Formula & Case & Theory & Remark & Result \\
\hline
V_N near the Si$_{3}$N$_{4}$/GaN interface on the polar faces of GaN & Si$_{3}$N$_{4}$/GaN interface #2 (N-polar, (000$\bar{1}$)), 3.7 Å on the amorphous Si$_{3}$N$_{4}$ side, bonded to 3 Si & r2SCAN meta-GGA & one site in one model; includes a wider rearrangement of the stack; the carrier is trapped on other atoms nearby; not converged with the cell's size; the same calculation in HSE06 missed its lab check & ε(0/-1) − E$_{VBM}$, GaN 1.24 eV \\
a Ga vacancy near the interface of Al2O3 on GaN(0001) & 0.8 Å into the GaN from interface 1, the Ga face, (0001), of GaN against Al2O3 & TASK & one site in one model; the defect moves or rebonds away from this site; includes a wider rearrangement of the stack; the same calculation in HSE06 missed its lab check & ε(+3/+2) − E$_{VBM}$, GaN 1.11 eV; ε(+2/-1) − E$_{VBM}$, GaN 1.13 eV; ε(+2/-2) − E$_{VBM}$, GaN 1.19 eV \\
interstitial O near the interface of HfO2 on GaN(0001) & 5.4 Å into the GaN from interface 2, the N face, (000-1), of GaN against HfO2, bonded to 4 Ga at charge +2, bonded to 2 Ga + 1 N at charge 0 & HSE06 hybrid DFT & one site in one model; includes a wider rearrangement of the stack; the defect moves or rebonds away from this site; this method missed its lab check & ε(+2/0) − E$_{VBM}$, GaN 1.41 eV; thermodynamic transition level (+2/0), energy below the conduction band edge of GaN 1.80 eV; ε(+2/0) − E$_{VBM}$, a-HfO$_{2}$ 2.04 eV; energy from the +2/0 transition level up to the amorphous HfO$_{2}$ CBM 3.52 eV \\
near-interface V_Ga at SiO$_{2}$/GaN(1$\bar{1}$00) & 3.4 Å into the GaN from interface 2, site bonded to 4 N & HISS & one site in one model; a metastable level in HSE06; the defect moves or rebonds away from this site; a broken-symmetry spin state; the same calculation in HSE06 missed its lab check & ε(+2/+1) − E$_{VBM}$, GaN 0.53 eV \\